First-principles data

crystal, space group, case, method, remark, result
"lutetium-doped ZrO₂, monoclinic P21/c polymorph, 12.5% cation-site substitution, 3.12% of O sites vacant as compensation", -, "stress-free, Zr₂₈Lu₄O₆₂ SQS supercell, one configuration", r²SCAN, not checked against measurements, shortest edge of the pseudocubic cell 5.188 Å; middle edge of the pseudocubic cell 5.241 Å; longest edge of the pseudocubic cell 5.333 Å
gas-phase dissociation Ta(NEtMe)3 → Ta(NEtMe)2 + NEtMe, -, -, B2GP-PLYP-D3(BJ)//ωB97X-D3(BJ), not checked against measurements, bond dissociation energy at 0 K 3.78 eV
corundum (Al₂O₃), -, "Naᵢ, Δμi = 0 for all elements, relative to the elemental phases", HSE06, a lower state may be missing; not checked against measurements, formation energy with Fermi level in mid gap 3.58 eV; most stable charge with Fermi level in mid gap 1 e; formation energy with Fermi level at valence band top (charge +1) -0.47 eV
AuAl₂, Fm3̄m, stoichiometric compound, RPBE + transition-state theory with r2SCAN vibrations, the same calculation in r2SCAN missed its lab check on diffusion in compounds; a lower path may exist, Arrhenius activation energy at 300 °C of the net-transport (not tracer) diffusivity of Al 2.11 eV; log10 of the net-transport (not tracer) diffusivity of Al in cm²/s at 100 °C -29.0; log10 of the net-transport (not tracer) diffusivity of Al in cm²/s at 300 °C -19.0; log10 of the net-transport (not tracer) diffusivity of Al in cm²/s at 400 °C -16.3